First-principles data

Within WC, monoclinic magnesium vanadium oxide (MgV2O6) (C2/m) is found to have a calculated band-gap energy of 2.41 eV.